Relaxed structures from a DFT study of these cases:
- a 2-atom Ti cluster on bare rutile TiO2(110)
- a single Ti adatom on bare rutile TiO2(110)
- a 3-atom Ti cluster on bare rutile TiO2(110)
- a 4-atom Ti cluster on bare rutile TiO2(110)
- a 5-atom Ti cluster on bare rutile TiO2(110)
- a 6-atom Ti cluster on bare rutile TiO2(110)

They can include metastable forms and reference structures, such as a clean host or a free molecule. Learned potentials proposed many of the starting structures, and made any amorphous part.

A slab (H12O78Ti41, net moment 4 μB), relaxed in r2SCAN+rVV10 with the first 54 atoms held:
131
Lattice="10.9719 0 0 3.3121 10.4601 0 0 0 28.6" pbc="T T F"
H 0.693 0.504 2
H 3.074 2.247 2
H 5.455 3.991 2
H 7.836 5.734 2
H 10.216 7.477 2
H 12.597 9.221 2
H 6.2 1.511 2.433
O 2.484 1.582 2.391
O 4.865 3.325 2.391
H 8.581 3.255 2.433
H 10.962 4.998 2.433
O 7.245 5.068 2.391
H 2.371 6.741 2.433
O 9.626 6.812 2.391
H 4.751 8.485 2.433
O 12.007 8.555 2.391
H 7.132 10.228 2.433
O 3.415 10.298 2.391
O 6.676 0.872 3.001
O 9.057 2.615 3.001
O 11.438 4.358 3.001
O 2.846 6.102 3.001
O 5.227 7.845 3.001
O 7.608 9.588 3.001
Ti 0 0 4.27
Ti 5.486 0 4.27
O 9.032 0.152 4.27
O 4.321 1.591 4.27
Ti 2.381 1.743 4.27
Ti 7.867 1.743 4.27
O 11.413 1.895 4.27
O 6.701 3.335 4.27
Ti 4.761 3.487 4.27
Ti 10.247 3.487 4.27
O 2.821 3.639 4.27
O 9.082 5.078 4.27
Ti 1.656 5.23 4.27
Ti 7.142 5.23 4.27
O 5.202 5.382 4.27
O 11.463 6.822 4.27
Ti 4.037 6.973 4.27
Ti 9.523 6.973 4.27
O 7.583 7.125 4.27
O 2.871 8.565 4.27
Ti 6.417 8.717 4.27
Ti 11.903 8.717 4.27
O 9.964 8.869 4.27
O 5.252 10.308 4.27
O 6.676 0.872 5.538
O 9.057 2.615 5.538
O 11.438 4.358 5.538
O 2.846 6.102 5.538
O 5.227 7.845 5.538
O 7.608 9.588 5.538
O 2.397 1.723 6.306
O 4.785 3.47 6.32
O 7.172 5.221 6.315
O 9.571 6.991 6.314
O 11.912 8.711 6.345
O 14.27 10.432 6.315
Ti 1.163 0.826 7.428
Ti 5.99 4.375 7.44
Ti 6.672 0.863 7.494
O 4.737 1.017 7.541
O 11.014 2.451 7.513
Ti 3.555 2.609 7.47
Ti 9.081 2.616 7.504
O 2.419 4.184 7.531
Ti 11.442 4.339 7.542
O 9.518 4.513 7.533
Ti 2.85 6.104 7.493
Ti 8.44 6.157 7.46
O 7.187 7.686 7.542
Ti 5.266 7.836 7.543
Ti 7.613 9.585 7.525
O 5.668 9.725 7.549
O 8.622 0.732 7.626
O 7.132 2.767 7.607
O 4.806 5.931 7.553
O 11.897 6.236 7.594
O 3.312 7.98 7.605
O 9.544 9.438 7.582
Ti 13.035 9.526 7.572
Ti 10.77 7.864 7.689
O 0.036 0.018 8.86
O 2.381 1.73 8.855
O 4.762 3.47 8.873
O 7.141 5.218 8.874
O 9.519 6.953 8.86
O 11.931 8.723 8.897
O 9.183 2.732 9.548
O 2.863 5.994 9.52
O 6.588 0.87 9.563
O 11.449 4.275 9.577
O 5.341 7.832 9.574
O 7.526 9.585 9.579
Ti 7.884 1.869 10.492
Ti 0.088 0.054 10.649
Ti 2.338 1.688 10.645
Ti 4.745 3.432 10.64
Ti 7.116 5.192 10.636
Ti 4.137 6.878 10.624
Ti 1.671 5.066 10.701
Ti 8.627 10.453 10.705
Ti 9.454 6.88 10.793
O 9.007 0.232 10.901
O 11.479 6.795 10.875
O 2.954 8.533 10.931
O 9.929 8.863 10.885
O 4.313 1.599 11.041
O 6.664 3.303 10.994
O 2.861 3.599 11.034
O 8.992 5.028 11.034
O 5.196 5.294 11.043
O 7.533 7.019 11.042
O 11.445 1.907 11.109
Ti 10.227 3.451 11.118
Ti 6.36 8.644 11.118
Ti 11.934 8.739 11.089
O 5.281 10.298 11.086
O 9.051 2.481 12.206
O 11.379 4.555 12.177
O 2.596 6.17 12.228
O 7.759 9.427 12.182
O 5.107 7.874 12.263
O 6.607 0.519 12.415
Ti 8.395 0.709 12.695
Ti 3.198 7.845 12.74
Ti 11.581 6.477 12.797
Ti 9.64 9.03 12.808
Ti 12.001 8.765 13.96

A slab (H12O78Ti41, net moment 6 μB), relaxed in r2SCAN+rVV10 with the first 54 atoms held:
131
Lattice="10.9719 0 0 3.3121 10.4601 0 0 0 28.6" pbc="T T F"
H 0.693 0.504 2
H 3.074 2.247 2
H 5.455 3.991 2
H 7.836 5.734 2
H 10.216 7.477 2
H 12.597 9.221 2
H 6.2 1.511 2.433
O 2.484 1.582 2.391
O 4.865 3.325 2.391
H 8.581 3.255 2.433
H 10.962 4.998 2.433
O 7.245 5.068 2.391
H 2.371 6.741 2.433
O 9.626 6.812 2.391
H 4.751 8.485 2.433
O 12.007 8.555 2.391
H 7.132 10.228 2.433
O 3.415 10.298 2.391
O 6.676 0.872 3.001
O 9.057 2.615 3.001
O 11.438 4.358 3.001
O 2.846 6.102 3.001
O 5.227 7.845 3.001
O 7.608 9.588 3.001
Ti 0 0 4.27
Ti 5.486 0 4.27
O 9.032 0.152 4.27
O 4.321 1.591 4.27
Ti 2.381 1.743 4.27
Ti 7.867 1.743 4.27
O 11.413 1.895 4.27
O 6.701 3.335 4.27
Ti 4.761 3.487 4.27
Ti 10.247 3.487 4.27
O 2.821 3.639 4.27
O 9.082 5.078 4.27
Ti 1.656 5.23 4.27
Ti 7.142 5.23 4.27
O 5.202 5.382 4.27
O 11.463 6.822 4.27
Ti 4.037 6.973 4.27
Ti 9.523 6.973 4.27
O 7.583 7.125 4.27
O 2.871 8.565 4.27
Ti 6.417 8.717 4.27
Ti 11.903 8.717 4.27
O 9.964 8.869 4.27
O 5.252 10.308 4.27
O 6.676 0.872 5.538
O 9.057 2.615 5.538
O 11.438 4.358 5.538
O 2.846 6.102 5.538
O 5.227 7.845 5.538
O 7.608 9.588 5.538
O 2.393 1.731 6.306
O 4.781 3.482 6.32
O 7.171 5.23 6.317
O 9.574 6.986 6.325
O 11.912 8.697 6.349
O 3.3 10.425 6.315
Ti 1.157 0.831 7.425
Ti 5.996 4.374 7.437
Ti 6.688 0.86 7.493
O 11.005 2.448 7.533
Ti 3.569 2.593 7.47
Ti 9.076 2.627 7.527
O 2.418 4.187 7.534
Ti 11.447 4.34 7.519
Ti 2.853 6.091 7.494
Ti 8.438 6.162 7.478
O 7.187 7.692 7.524
Ti 5.262 7.847 7.514
Ti 7.613 9.584 7.523
O 5.674 9.734 7.529
O 8.623 0.726 7.59
O 4.739 1.02 7.555
O 7.125 2.767 7.572
O 9.518 4.507 7.554
O 4.806 5.938 7.58
O 11.898 6.228 7.596
O 3.312 7.975 7.623
O 9.547 9.438 7.59
Ti 13.031 9.524 7.57
Ti 10.762 7.863 7.694
O 0.036 0.013 8.859
O 2.383 1.73 8.855
O 4.766 3.475 8.875
O 7.141 5.213 8.876
O 9.516 6.952 8.877
O 11.936 8.723 8.9
O 6.611 0.895 9.538
O 9.113 2.701 9.567
O 11.438 4.252 9.584
O 2.858 5.991 9.558
O 5.379 7.876 9.55
O 7.537 9.595 9.578
Ti 4.179 6.919 10.538
Ti 0.097 0.048 10.646
Ti 2.337 1.693 10.644
Ti 7.849 1.857 10.603
Ti 4.739 3.46 10.64
Ti 7.125 5.203 10.642
Ti 5.339 0.03 10.679
Ti 1.639 5.041 10.689
Ti 9.471 6.914 10.817
O 9.042 0.22 10.937
O 11.502 6.78 10.879
O 2.961 8.511 10.913
O 9.967 8.891 10.872
O 4.317 1.613 11.026
O 6.647 3.327 11.034
O 2.854 3.602 11.042
O 8.988 5.024 11.039
O 5.19 5.323 11.016
O 7.527 7.03 11.041
O 11.439 1.905 11.092
Ti 10.193 3.44 11.115
Ti 6.404 8.673 11.113
Ti 11.953 8.722 11.089
O 5.291 10.306 11.092
O 11.367 4.544 12.186
O 5.12 7.862 12.225
O 7.794 9.461 12.175
O 6.676 0.59 12.292
O 9.065 2.466 12.256
O 2.563 6.131 12.377
Ti 8.48 0.665 12.747
Ti 3.241 7.794 12.709
Ti 11.586 6.431 12.801
Ti 9.684 9.125 12.792
Ti 11.943 8.738 13.975

A slab (H12O78Ti41, net moment 8 μB), relaxed in r2SCAN+rVV10 with the first 54 atoms held:
131
Lattice="10.9719 0 0 3.3121 10.4601 0 0 0 28.6" pbc="T T F"
H 0.693 0.504 2
H 3.074 2.247 2
H 5.455 3.991 2
H 7.836 5.734 2
H 10.216 7.477 2
H 12.597 9.221 2
H 6.2 1.511 2.433
O 2.484 1.582 2.391
O 4.865 3.325 2.391
H 8.581 3.255 2.433
H 10.962 4.998 2.433
O 7.245 5.068 2.391
H 2.371 6.741 2.433
O 9.626 6.812 2.391
H 4.751 8.485 2.433
O 12.007 8.555 2.391
H 7.132 10.228 2.433
O 3.415 10.298 2.391
O 6.676 0.872 3.001
O 9.057 2.615 3.001
O 11.438 4.358 3.001
O 2.846 6.102 3.001
O 5.227 7.845 3.001
O 7.608 9.588 3.001
Ti 0 0 4.27
Ti 5.486 0 4.27
O 9.032 0.152 4.27
O 4.321 1.591 4.27
Ti 2.381 1.743 4.27
Ti 7.867 1.743 4.27
O 11.413 1.895 4.27
O 6.701 3.335 4.27
Ti 4.761 3.487 4.27
Ti 10.247 3.487 4.27
O 2.821 3.639 4.27
O 9.082 5.078 4.27
Ti 1.656 5.23 4.27
Ti 7.142 5.23 4.27
O 5.202 5.382 4.27
O 11.463 6.822 4.27
Ti 4.037 6.973 4.27
Ti 9.523 6.973 4.27
O 7.583 7.125 4.27
O 2.871 8.565 4.27
Ti 6.417 8.717 4.27
Ti 11.903 8.717 4.27
O 9.964 8.869 4.27
O 5.252 10.308 4.27
O 6.676 0.872 5.538
O 9.057 2.615 5.538
O 11.438 4.358 5.538
O 2.846 6.102 5.538
O 5.227 7.845 5.538
O 7.608 9.588 5.538
O 2.454 1.689 6.335
O 4.787 3.43 6.334
O 7.195 5.167 6.323
O 9.561 6.931 6.302
O 11.967 8.641 6.316
O 3.362 10.403 6.322
Ti 9.227 2.389 7.439
O 8.649 0.603 7.494
Ti 1.264 0.804 7.467
O 11.103 2.408 7.515
Ti 3.609 2.596 7.54
O 2.424 4.145 7.54
Ti 5.924 4.398 7.469
O 4.797 5.92 7.485
Ti 2.846 6.054 7.515
Ti 8.326 6.173 7.49
O 7.206 7.691 7.529
Ti 5.252 7.818 7.503
Ti 10.73 7.79 7.508
O 9.602 9.395 7.514
Ti 13.136 9.502 7.472
Ti 7.667 9.604 7.493
Ti 6.689 0.806 7.591
O 4.78 1.034 7.605
Ti 11.497 4.336 7.586
O 11.892 6.221 7.585
O 3.321 7.964 7.617
O 5.695 9.706 7.617
O 7.207 2.799 7.795
O 9.438 4.432 7.782
O 9.587 6.936 8.828
O 2.397 1.674 8.907
O 4.746 3.513 8.924
O 7.015 5.353 8.885
O 11.956 8.682 8.876
O 3.353 10.429 8.893
Ti 8.183 3.845 9.203
O 6.841 0.696 9.611
O 9.272 2.299 9.616
O 11.534 4.19 9.631
O 2.91 5.95 9.572
O 5.304 7.716 9.554
O 7.755 9.617 9.554
Ti 6.608 8.73 10.604
Ti 2.435 1.546 10.698
Ti 4.728 3.285 10.745
O 6.787 3.364 10.739
O 9.045 4.9 10.724
Ti 3.965 6.911 10.675
Ti 9.783 6.952 10.712
Ti 12.002 8.57 10.675
Ti 3.481 10.334 10.68
O 7.816 7.193 10.763
Ti 8.062 1.305 10.881
Ti 10.52 3.236 10.939
Ti 6.944 5.444 10.946
O 4.373 1.437 11.025
O 3.021 8.441 11.049
O 2.842 3.444 11.096
Ti 1.668 5.015 11.057
O 11.677 6.715 11.069
O 5.351 10.098 11.092
Ti 8.935 10.38 11.081
O 10.117 8.782 11.163
O 0.552 1.701 11.285
O 12.546 10.412 11.259
O 5.739 6.931 11.995
O 8.91 2.804 12.208
O 3.273 5.87 12.175
O 7.7 9.22 12.231
O 6.762 1.12 12.26
O 11.192 4.463 12.309
Ti 7.007 3.043 12.703
Ti 9.263 4.811 12.676
Ti 7.663 7.364 12.741
Ti 4.977 5.331 12.793
O 5.177 3.487 12.884

A slab (H12O78Ti41, net moment 0.5 μB), relaxed in r2SCAN+rVV10 with the first 54 atoms held:
131
Lattice="10.9719 0 0 3.3121 10.4601 0 0 0 28.6" pbc="T T F"
H 0.693 0.504 2
H 3.074 2.247 2
H 5.455 3.991 2
H 7.836 5.734 2
H 10.216 7.477 2
H 12.597 9.221 2
H 6.2 1.511 2.433
O 2.484 1.582 2.391
O 4.865 3.325 2.391
H 8.581 3.255 2.433
H 10.962 4.998 2.433
O 7.245 5.068 2.391
H 2.371 6.741 2.433
O 9.626 6.812 2.391
H 4.751 8.485 2.433
O 12.007 8.555 2.391
H 7.132 10.228 2.433
O 3.415 10.298 2.391
O 6.676 0.872 3.001
O 9.057 2.615 3.001
O 11.438 4.358 3.001
O 2.846 6.102 3.001
O 5.227 7.845 3.001
O 7.608 9.588 3.001
Ti 0 0 4.27
Ti 5.486 0 4.27
O 9.032 0.152 4.27
O 4.321 1.591 4.27
Ti 2.381 1.743 4.27
Ti 7.867 1.743 4.27
O 11.413 1.895 4.27
O 6.701 3.335 4.27
Ti 4.761 3.487 4.27
Ti 10.247 3.487 4.27
O 2.821 3.639 4.27
O 9.082 5.078 4.27
Ti 1.656 5.23 4.27
Ti 7.142 5.23 4.27
O 5.202 5.382 4.27
O 11.463 6.822 4.27
Ti 4.037 6.973 4.27
Ti 9.523 6.973 4.27
O 7.583 7.125 4.27
O 2.871 8.565 4.27
Ti 6.417 8.717 4.27
Ti 11.903 8.717 4.27
O 9.964 8.869 4.27
O 5.252 10.308 4.27
O 6.676 0.872 5.538
O 9.057 2.615 5.538
O 11.438 4.358 5.538
O 2.846 6.102 5.538
O 5.227 7.845 5.538
O 7.608 9.588 5.538
O 2.423 1.75 6.322
O 4.759 3.474 6.325
O 7.147 5.211 6.31
O 9.543 6.943 6.322
O 11.934 8.684 6.313
O 3.351 10.439 6.317
Ti 13.135 9.596 7.439
O 8.645 0.688 7.51
Ti 1.291 0.931 7.518
Ti 6.697 0.861 7.512
O 11.008 2.446 7.522
Ti 9.064 2.588 7.546
Ti 5.914 4.314 7.539
Ti 11.434 4.336 7.455
Ti 8.287 6.04 7.503
Ti 2.858 6.092 7.495
O 7.19 7.673 7.526
Ti 10.71 7.815 7.467
Ti 5.261 7.862 7.472
O 9.57 9.403 7.537
Ti 7.633 9.566 7.537
O 4.755 1 7.627
Ti 3.601 2.614 7.646
O 7.125 2.745 7.573
O 2.417 4.216 7.594
O 9.499 4.498 7.563
O 4.796 5.959 7.6
O 11.887 6.247 7.578
O 3.308 8.002 7.603
O 5.697 9.746 7.555
O 4.787 3.493 8.85
O 2.342 1.754 8.885
O 7.161 5.24 8.867
O 9.552 6.976 8.893
O 11.914 8.705 8.874
O 3.317 10.453 8.876
O 6.819 0.756 9.537
O 9.066 2.507 9.544
O 11.372 4.302 9.492
O 5.373 7.967 9.542
O 2.825 6.144 9.641
O 7.657 9.462 9.613
Ti 4.174 7.134 10.54
Ti 12.494 5.182 10.622
Ti 3.325 10.37 10.639
O 4.385 1.519 10.72
Ti 7.256 5.294 10.749
Ti 9.614 7.02 10.683
Ti 11.91 8.645 10.658
Ti 8.894 10.361 10.685
Ti 4.798 3.455 10.841
Ti 10.148 3.52 10.779
Ti 7.964 1.618 10.863
Ti 2.388 1.658 10.919
O 6.815 3.339 10.872
O 2.824 3.734 10.878
O 5.192 5.436 10.858
O 2.908 8.512 11.008
O 9.091 0.065 11.134
O 11.297 1.78 11.148
O 9.133 5.112 11.067
O 11.542 6.784 11.128
O 7.667 7.135 11.117
Ti 6.523 8.752 11.104
O 10.03 8.876 11.144
O 5.196 10.236 11.096
O 6.48 1.134 12.177
O 11.678 4.224 12.228
O 5.262 7.612 12.163
O 7.573 9.852 12.196
O 8.976 2.625 12.393
Ti 4.496 1.343 12.693
Ti 6.877 3.032 12.816
Ti 2.804 3.752 12.845
Ti 5.12 5.777 12.799
Ti 10.959 2.647 12.864
O 3.51 5.341 13.503

A slab (H12O78Ti41, net moment 6.6 μB), relaxed in r2SCAN+rVV10 with the first 54 atoms held:
131
Lattice="10.9719 0 0 3.3121 10.4601 0 0 0 28.6" pbc="T T F"
H 0.693 0.504 2
H 3.074 2.247 2
H 5.455 3.991 2
H 7.836 5.734 2
H 10.216 7.477 2
H 12.597 9.221 2
H 6.2 1.511 2.433
O 2.484 1.582 2.391
O 4.865 3.325 2.391
H 8.581 3.255 2.433
H 10.962 4.998 2.433
O 7.245 5.068 2.391
H 2.371 6.741 2.433
O 9.626 6.812 2.391
H 4.751 8.485 2.433
O 12.007 8.555 2.391
H 7.132 10.228 2.433
O 3.415 10.298 2.391
O 6.676 0.872 3.001
O 9.057 2.615 3.001
O 11.438 4.358 3.001
O 2.846 6.102 3.001
O 5.227 7.845 3.001
O 7.608 9.588 3.001
Ti 0 0 4.27
Ti 5.486 0 4.27
O 9.032 0.152 4.27
O 4.321 1.591 4.27
Ti 2.381 1.743 4.27
Ti 7.867 1.743 4.27
O 11.413 1.895 4.27
O 6.701 3.335 4.27
Ti 4.761 3.487 4.27
Ti 10.247 3.487 4.27
O 2.821 3.639 4.27
O 9.082 5.078 4.27
Ti 1.656 5.23 4.27
Ti 7.142 5.23 4.27
O 5.202 5.382 4.27
O 11.463 6.822 4.27
Ti 4.037 6.973 4.27
Ti 9.523 6.973 4.27
O 7.583 7.125 4.27
O 2.871 8.565 4.27
Ti 6.417 8.717 4.27
Ti 11.903 8.717 4.27
O 9.964 8.869 4.27
O 5.252 10.308 4.27
O 6.676 0.872 5.538
O 9.057 2.615 5.538
O 11.438 4.358 5.538
O 2.846 6.102 5.538
O 5.227 7.845 5.538
O 7.608 9.588 5.538
O 2.399 1.725 6.314
O 4.785 3.47 6.313
O 7.165 5.213 6.315
O 9.562 6.963 6.296
O 11.922 8.702 6.3
O 3.332 10.439 6.298
Ti 1.154 0.815 7.495
Ti 6.684 0.864 7.499
O 11.014 2.442 7.543
Ti 3.568 2.588 7.46
O 2.426 4.177 7.543
Ti 11.453 4.329 7.517
Ti 5.985 4.359 7.453
O 4.815 5.923 7.533
Ti 2.864 6.095 7.515
Ti 8.419 6.14 7.482
O 7.189 7.679 7.526
Ti 5.255 7.823 7.53
Ti 13.084 9.562 7.539
O 8.629 0.72 7.582
O 4.737 1.017 7.553
Ti 9.075 2.618 7.567
O 7.129 2.774 7.573
O 9.518 4.511 7.562
O 11.895 6.229 7.603
Ti 10.757 7.856 7.561
O 3.313 7.978 7.584
O 9.563 9.436 7.563
Ti 7.617 9.575 7.553
O 5.682 9.728 7.579
O 0.036 0.006 8.832
O 9.485 6.978 8.833
O 11.929 8.705 8.799
O 2.421 1.746 8.879
O 4.776 3.471 8.875
O 7.142 5.232 8.879
O 6.607 0.922 9.543
O 2.95 6.001 9.547
O 9.093 2.692 9.598
O 11.457 4.238 9.588
O 5.329 7.761 9.568
O 7.61 9.571 9.6
Ti 1.702 5.106 10.637
Ti 7.126 5.142 10.646
Ti 0.139 0.088 10.738
O 9.091 0.186 10.73
Ti 2.48 1.798 10.667
Ti 7.86 1.796 10.7
Ti 4.758 3.435 10.663
O 11.489 6.746 10.732
Ti 12.009 8.696 10.748
Ti 5.448 0.026 10.769
Ti 4.175 6.9 10.803
Ti 9.53 6.894 10.761
O 3.001 8.563 10.758
O 10.008 8.847 10.794
Ti 6.34 8.724 10.94
O 11.521 1.929 11.063
O 6.714 3.315 11.058
Ti 10.26 3.465 11.09
O 2.869 3.662 11.122
O 9.015 5.027 11.077
O 5.229 5.318 11.114
O 5.343 10.354 11.066
O 4.374 1.564 11.156
O 7.508 7.011 11.239
O 6.984 0.578 12.163
O 9.166 2.348 12.194
O 11.39 4.621 12.174
O 2.583 6.454 12.23
O 4.999 7.95 12.274
O 7.95 9.352 12.311
Ti 8.982 0.428 12.68
Ti 11.611 6.508 12.713
Ti 3.091 8.374 12.722
Ti 10.058 9.079 12.729
Ti 8.067 7.617 13.044

A slab (H12O78Ti41, net moment 8.4 μB), relaxed in r2SCAN+rVV10 with the first 54 atoms held:
131
Lattice="10.9719 0 0 3.3121 10.4601 0 0 0 28.6" pbc="T T F"
H 0.693 0.504 2
H 3.074 2.247 2
H 5.455 3.991 2
H 7.836 5.734 2
H 10.216 7.477 2
H 12.597 9.221 2
H 6.2 1.511 2.433
O 2.484 1.582 2.391
O 4.865 3.325 2.391
H 8.581 3.255 2.433
H 10.962 4.998 2.433
O 7.245 5.068 2.391
H 2.371 6.741 2.433
O 9.626 6.812 2.391
H 4.751 8.485 2.433
O 12.007 8.555 2.391
H 7.132 10.228 2.433
O 3.415 10.298 2.391
O 6.676 0.872 3.001
O 9.057 2.615 3.001
O 11.438 4.358 3.001
O 2.846 6.102 3.001
O 5.227 7.845 3.001
O 7.608 9.588 3.001
Ti 0 0 4.27
Ti 5.486 0 4.27
O 9.032 0.152 4.27
O 4.321 1.591 4.27
Ti 2.381 1.743 4.27
Ti 7.867 1.743 4.27
O 11.413 1.895 4.27
O 6.701 3.335 4.27
Ti 4.761 3.487 4.27
Ti 10.247 3.487 4.27
O 2.821 3.639 4.27
O 9.082 5.078 4.27
Ti 1.656 5.23 4.27
Ti 7.142 5.23 4.27
O 5.202 5.382 4.27
O 11.463 6.822 4.27
Ti 4.037 6.973 4.27
Ti 9.523 6.973 4.27
O 7.583 7.125 4.27
O 2.871 8.565 4.27
Ti 6.417 8.717 4.27
Ti 11.903 8.717 4.27
O 9.964 8.869 4.27
O 5.252 10.308 4.27
O 6.676 0.872 5.538
O 9.057 2.615 5.538
O 11.438 4.358 5.538
O 2.846 6.102 5.538
O 5.227 7.845 5.538
O 7.608 9.588 5.538
O 2.398 1.732 6.32
O 4.779 3.475 6.304
O 7.186 5.239 6.314
O 9.546 6.969 6.344
O 11.891 8.685 6.314
O 3.329 10.448 6.307
Ti 6.01 4.382 7.426
Ti 13.047 9.535 7.445
O 8.627 0.7 7.528
Ti 1.18 0.846 7.468
Ti 6.697 0.873 7.523
Ti 3.6 2.618 7.474
Ti 9.06 2.598 7.513
O 7.128 2.772 7.537
Ti 11.453 4.353 7.504
O 4.811 5.936 7.526
Ti 2.869 6.099 7.525
Ti 5.227 7.831 7.508
O 3.289 7.991 7.54
Ti 7.624 9.582 7.503
O 4.742 1.03 7.566
O 11.018 2.443 7.564
O 2.431 4.187 7.551
O 9.511 4.494 7.602
Ti 8.418 6.146 7.587
O 11.9 6.243 7.606
O 7.172 7.688 7.591
O 9.56 9.438 7.595
O 5.673 9.744 7.579
Ti 10.684 7.804 7.655
O 2.397 1.745 8.87
O 4.784 3.49 8.856
O 7.129 5.207 8.86
O 9.526 6.96 8.9
O 11.942 8.731 8.859
O 3.325 10.458 8.86
O 6.718 0.945 9.577
O 9.027 2.515 9.556
O 11.506 4.313 9.566
O 2.95 6.089 9.578
O 5.145 7.814 9.552
O 7.61 9.629 9.573
Ti 2.409 1.746 10.646
Ti 10.278 3.301 10.609
Ti 6.262 8.77 10.599
Ti 5.515 0.17 10.677
Ti 4.83 3.517 10.651
Ti 1.844 5.175 10.682
Ti 7.07 5.157 10.651
Ti 12.049 8.801 10.719
Ti 3.312 10.441 10.654
O 11.524 6.803 10.921
O 9.985 8.905 10.923
O 4.306 1.602 11.025
O 11.49 1.902 11.045
O 2.849 3.594 11.036
O 9.104 5.006 10.968
O 7.541 7.143 10.97
O 5.302 10.351 11.03
O 9.095 0.187 11.134
Ti 7.912 1.753 11.104
O 6.697 3.311 11.118
O 5.201 5.359 11.126
Ti 4.07 6.976 11.102
Ti 9.538 6.965 11.101
O 2.948 8.588 11.124
O 6.7 0.667 12.218
O 9.1 2.813 12.237
O 2.679 6.167 12.227
O 5.454 7.813 12.227
O 11.393 4.602 12.31
O 7.852 9.446 12.323
Ti 9.602 4.606 12.802
Ti 11.799 6.489 12.812
Ti 7.31 7.739 12.802
Ti 9.772 9.262 12.814
Ti 9.516 6.947 14.019

A slab (H12O78Ti41, net moment 0.4 μB), relaxed in r2SCAN+rVV10 with the first 54 atoms held:
131
Lattice="10.9719 0 0 3.3121 10.4601 0 0 0 28.6" pbc="T T F"
H 0.693 0.504 2
H 3.074 2.247 2
H 5.455 3.991 2
H 7.836 5.734 2
H 10.216 7.477 2
H 12.597 9.221 2
H 6.2 1.511 2.433
O 2.484 1.582 2.391
O 4.865 3.325 2.391
H 8.581 3.255 2.433
H 10.962 4.998 2.433
O 7.245 5.068 2.391
H 2.371 6.741 2.433
O 9.626 6.812 2.391
H 4.751 8.485 2.433
O 12.007 8.555 2.391
H 7.132 10.228 2.433
O 3.415 10.298 2.391
O 6.676 0.872 3.001
O 9.057 2.615 3.001
O 11.438 4.358 3.001
O 2.846 6.102 3.001
O 5.227 7.845 3.001
O 7.608 9.588 3.001
Ti 0 0 4.27
Ti 5.486 0 4.27
O 9.032 0.152 4.27
O 4.321 1.591 4.27
Ti 2.381 1.743 4.27
Ti 7.867 1.743 4.27
O 11.413 1.895 4.27
O 6.701 3.335 4.27
Ti 4.761 3.487 4.27
Ti 10.247 3.487 4.27
O 2.821 3.639 4.27
O 9.082 5.078 4.27
Ti 1.656 5.23 4.27
Ti 7.142 5.23 4.27
O 5.202 5.382 4.27
O 11.463 6.822 4.27
Ti 4.037 6.973 4.27
Ti 9.523 6.973 4.27
O 7.583 7.125 4.27
O 2.871 8.565 4.27
Ti 6.417 8.717 4.27
Ti 11.903 8.717 4.27
O 9.964 8.869 4.27
O 5.252 10.308 4.27
O 6.676 0.872 5.538
O 9.057 2.615 5.538
O 11.438 4.358 5.538
O 2.846 6.102 5.538
O 5.227 7.845 5.538
O 7.608 9.588 5.538
O 2.399 1.726 6.302
O 4.785 3.471 6.316
O 7.17 5.22 6.31
O 9.57 6.992 6.309
O 11.915 8.71 6.34
O 14.272 10.433 6.31
Ti 1.16 0.826 7.428
Ti 5.994 4.372 7.441
Ti 6.673 0.863 7.494
O 4.733 1.025 7.55
O 11.015 2.445 7.519
Ti 3.561 2.602 7.471
Ti 9.088 2.62 7.505
O 2.424 4.177 7.528
Ti 11.445 4.345 7.54
O 9.516 4.517 7.536
Ti 2.855 6.096 7.495
Ti 8.439 6.158 7.462
O 7.193 7.684 7.536
Ti 5.256 7.837 7.542
Ti 7.608 9.575 7.526
O 5.667 9.734 7.541
O 8.624 0.727 7.616
O 7.127 2.773 7.595
O 4.813 5.928 7.555
O 11.894 6.239 7.592
O 3.308 7.984 7.608
O 9.55 9.436 7.592
Ti 13.033 9.527 7.574
Ti 10.768 7.866 7.682
O 0.038 0.02 8.857
O 2.384 1.733 8.851
O 4.762 3.473 8.87
O 7.138 5.217 8.872
O 9.52 6.95 8.858
O 11.931 8.723 8.895
O 9.173 2.732 9.548
O 2.867 5.991 9.518
O 6.591 0.877 9.563
O 11.449 4.275 9.578
O 5.342 7.833 9.57
O 7.527 9.586 9.58
Ti 7.88 1.872 10.505
Ti 0.091 0.054 10.65
Ti 2.339 1.691 10.644
Ti 4.747 3.438 10.64
Ti 7.113 5.193 10.636
Ti 4.14 6.88 10.621
Ti 5.317 -0.001 10.704
Ti 1.672 5.066 10.701
Ti 9.455 6.881 10.789
O 9.012 0.234 10.902
O 11.482 6.798 10.87
O 2.956 8.532 10.928
O 9.933 8.865 10.882
O 4.313 1.602 11.039
O 6.665 3.308 10.999
O 2.86 3.6 11.034
O 8.994 5.032 11.036
O 5.197 5.302 11.044
O 7.537 7.024 11.042
O 11.446 1.907 11.109
Ti 10.227 3.455 11.115
Ti 6.365 8.646 11.115
Ti 11.938 8.741 11.084
O 5.285 10.304 11.089
O 9.054 2.478 12.208
O 11.379 4.558 12.178
O 2.597 6.173 12.229
O 7.764 9.431 12.182
O 5.104 7.877 12.258
O 6.622 0.528 12.398
Ti 8.41 0.705 12.699
Ti 3.199 7.849 12.738
Ti 11.579 6.479 12.793
Ti 9.645 9.036 12.802
Ti 11.998 8.764 13.964
